First-principles data

the molybdenum monoboride/germanium(001) contact was studied in r2SCAN with HSE06 band edges (remark: this method failed its lab check), where its n-type Schottky barrier equals 0.66 eV and its p-type Schottky barrier equals -0.01 eV.
Nb3Os on AlGaSb2(110) was studied in r2SCAN with HSE06 band edges (remark: this method failed its lab check), where its n-type Schottky barrier equals 0.44 eV and its p-type Schottky barrier equals 0.41 eV.
Within r2SCAN with HSE06 band edges, the Zr3In/InGaAs2(001) contact (remark: this method failed its lab check) is found to have an n-type Schottky barrier of -0.18 eV and a p-type Schottky barrier of 0.70 eV.
Within r2SCAN+rVV10 with HSE06 band edges, a titanium diantimonide (110) contact on indium fluoride (11-20) (remark: this method failed a lab check: a barrier's change between two metals on one substrate) is found to have an n-type Schottky barrier of 0.13 eV and a p-type Schottky barrier of 6.31 eV.
P63/mcm Sc5Ge3(10-10) on Fd-3m Co3O4(110) was studied in r2SCAN+rVV10 with HSE06 band edges (remark: this method failed a lab check: a barrier's change between two metals on one substrate), where its n-type Schottky barrier equals 1.37 eV and its p-type Schottky barrier equals 1.83 eV.
a ruthenium(0001) contact on zinc tin arsenide (110) was studied in r2SCAN+rVV10 with HSE06 band edges (remark: this method failed a lab check: a barrier's change between two metals on one substrate), where its n-type Schottky barrier equals 0.02 eV and its p-type Schottky barrier equals 0.62 eV.
the copper disulfide/3C-SiC(001) contact was studied in r2SCAN with HSE06 band edges (remark: this method failed its lab check), where its n-type Schottky barrier equals -0.08 eV and its p-type Schottky barrier equals 2.30 eV.
Within r2SCAN+rVV10 with HSE06 band edges, a titanium disilicide (001) [Fddd] contact on BaCu2O2(001) (remark: this method failed a lab check: a barrier's change between two metals on one substrate) is found to have an n-type Schottky barrier of 0.13 eV and a p-type Schottky barrier of 2.45 eV.
C2/m Nb2Se(100) on P-31m SrSb2O6(11-20) was studied in r2SCAN+rVV10 with HSE06 band edges (remark: this method failed a lab check: a barrier's change between two metals on one substrate), where its n-type Schottky barrier equals 0.58 eV and its p-type Schottky barrier equals 4.28 eV.
Within r2SCAN+rVV10 with HSE06 band edges, a nickel(111) contact on SrCuAs(0001) (remark: this method failed a lab check: a barrier's change between two metals on one substrate) is found to have an n-type Schottky barrier of 0.76 eV and a p-type Schottky barrier of -0.24 eV.
Hf substituting for Ni at the NiSi(100)/Si(111) interface (areal density 1.3 × 10¹⁴ cm⁻²) was studied in HSE06 hybrid DFT (remark: another sort of site lies lower; an idealized interface; the same calculation in r2SCAN failed its lab check), where its electron Schottky barrier height equals 0.54 eV and its Schottky barrier height for holes equals 0.61 eV.
Within r2SCAN+rVV10 with HSE06 band edges, a LaPb3(100) contact on ferric oxide (10-11) (remark: this method failed a lab check: a barrier's change between two metals on one substrate) is found to have an n-type Schottky barrier of 1.18 eV and a p-type Schottky barrier of 2.26 eV.
Within r2SCAN+rVV10 with HSE06 band edges, P63/mmc C(0001) on Pm-3m SrZrO3(100) (remark: this method failed a lab check: a barrier's change between two metals on one substrate) is found to have an n-type Schottky barrier of 3.60 eV and a p-type Schottky barrier of 1.25 eV.
Within r2SCAN with HSE06 band edges, the Ru2B3/SiGe(001) contact (remark: this method failed its lab check) is found to have an n-type Schottky barrier of 0.67 eV and a p-type Schottky barrier of 0.36 eV.
the LaIr2/indium arsenide (110) contact was studied in r2SCAN with HSE06 band edges (remark: this method failed its lab check), where its n-type Schottky barrier equals -0.67 eV and its p-type Schottky barrier equals 0.92 eV.
Within r2SCAN+rVV10 with HSE06 band edges, an yttrium dodecaboride (100) contact on tricalcium tungstate (010) (remark: this method failed a lab check: a barrier's change between two metals on one substrate) is found to have an n-type Schottky barrier of 0.35 eV and a p-type Schottky barrier of 4.27 eV.
Within r2SCAN with hybrid band edges, the interface between Al2Zr2O7 and 4H-SiC (remark: a learned potential made the glass; this method failed a lab check: barrier for electrons) is found to have a CBO (Al2Zr2O7 relative to 4H-SiC) of 0.687 eV.
the interface between Ge2Y2O7 and 4H-SiC was studied in r2SCAN with hybrid band edges (remark: a learned potential made the glass; this method failed a lab check: barrier for electrons), where its CBO (Ge2Y2O7 relative to 4H-SiC) equals 0.21 eV.
Pm-3m VIr3(110) on Pnma Ca3SiO(001) was studied in r2SCAN+rVV10 with HSE06 band edges (remark: this method failed a lab check: a barrier's change between two metals on one substrate), where its n-type Schottky barrier equals 0.62 eV and its p-type Schottky barrier equals -0.06 eV.
Within r2SCAN with HSE06 band edges, the dirhodium phosphide/6H-SiC(000-1) contact (remark: this method failed its lab check) is found to have an n-type Schottky barrier of 0.74 eV and a p-type Schottky barrier of 2.17 eV.
a NbIr3(100) contact on NbBO4(110) was studied in r2SCAN+rVV10 with HSE06 band edges (remark: this method failed a lab check: a barrier's change between two metals on one substrate), where its n-type Schottky barrier equals 0.54 eV and its p-type Schottky barrier equals 3.76 eV.
the lead(111)/monolayer WSSe (Se side down) junction was studied in r2SCAN+rVV10 with HSE06 band edges (remark: this method failed a lab check: a barrier's change between two contacts, against spectra), where its n-type Schottky barrier equals 0.748 eV and its p-type Schottky barrier equals 1.182 eV.
Within r2SCAN with HSE06 band edges, ZrMo2 on 4H-SiC(0001) (remark: this method failed its lab check) is found to have an n-type Schottky barrier of 0.99 eV and a p-type Schottky barrier of 2.15 eV.
a niobium arsenide (103) contact on cadmium bromide (0001) [4H polytype] was studied in r2SCAN+rVV10 with HSE06 band edges (remark: this method failed a lab check: a barrier's change between two metals on one substrate), where its n-type Schottky barrier equals 0.72 eV and its p-type Schottky barrier equals 3.17 eV.